DFT results

r²SCAN+rVV10 gives the (001) Hf$_{2}$TiC$_{2}$ surface (space group C2/m) (5.9 Å thick layer) (remark: doubtful: it includes the strain energy of another functional's geometry) a γ$_{surf}$ of 2.41 J/m2.
PET-OMat-S (machine-learned potential) predicts that the (001) YAgSe$_{2}$ surface (space group P2$_{1}$2$_{1}$2$_{1}$) (20.4 Å thick layer) has a γ$_{surf}$ of 0.38 J/m2.
vdW-DF3-opt1 gives the (100) La$_{2}$Au$_{2}$Al surface (space group P4/mbm) (11.8 Å thick layer) (remark: doubtful: it includes the strain energy of another functional's geometry) a γ$_{surf}$ of 1.25 J/m2.
PET-OMAD-S (machine-learned potential) predicts that the (100) Ga$_{2}$Al$_{3}$As$_{3}$Sb$_{2}$ surface (space group Imm2) (4.1 Å thick layer) has a γ$_{surf}$ of 0.55 J/m2.
HSE12 gives the (010) Sn$_{5}$BiSe$_{6}$ surface (space group C2/m) (6.2 Å thick layer) (remark: doubtful: it includes the strain energy of another functional's geometry) a γ$_{surf}$ of 0.40 J/m2.
PBEsol gives the (10-10) LiIrF$_{6}$ surface (space group R-3) (4.5 Å thick layer) a γ$_{surf}$ of 0.13 J/m2.
r²SCAN+D3(BJ)-ATM predicts that the (001) surface of BaTiO3 (space group C2/c) (11.9 Å film) has a γ$_{surf}$ of 0.70 J/m2.
r²SCAN+rVV10 gives the (110) Ti$_{2}$CoCu surface (space group P4mm) (4.3 Å thick layer) (remark: doubtful: it includes the strain energy of another functional's geometry) a γ$_{surf}$ of 2.19 J/m2.
HSE06 predicts that the (10-10) surface of Sr2LaAg6 (space group P6/mmm) (7.1 Å film) (remark: doubtful: it includes the strain energy of another functional's geometry) has a γ$_{surf}$ of 0.69 J/m2.
HSE06 gives the (010) Ru$_{5}$Pt$_{2}$ surface (space group Immm) (9.5 Å thick layer) (remark: doubtful: it includes the strain energy of another functional's geometry) a γ$_{surf}$ of 2.98 J/m2.
PET-OMAD-S (machine-learned potential) predicts that the (100) Ta$_{4}$Mo surface (space group I4/m) (14.6 Å thick layer) has a γ$_{surf}$ of 3.10 J/m2.
PBEsol predicts that the (100) La$_{3}$Zn$_{2}$Ga surface (space group Cmmm) (5.2 Å thick layer) has a γ$_{surf}$ of 0.91 J/m2.
r²SCAN+D3(BJ) predicts that the (110) surface of Al2SiSe (space group I-42d) (10.1 Å film) (remark: doubtful: it includes the strain energy of another functional's geometry) has a γ$_{surf}$ of 0.91 J/m2.
HISS predicts that the (010) surface of Sn6SSe5 (space group C2/m) (18.9 Å film) (remark: doubtful: it includes the strain energy of another functional's geometry) has a γ$_{surf}$ of 0.20 J/m2.
r2SCAN gives the (11-20) surface of SnSi3C2Ge2 (space group P3m1) (7.2 Å film) a γ$_{surf}$ of 0.88 J/m2.
HSE06 predicts that the (10-10) ScZrN$_{2}$ surface (space group R-3m) (9.2 Å thick layer) (remark: doubtful: it includes the strain energy of another functional's geometry) has a γ$_{surf}$ of 2.97 J/m2.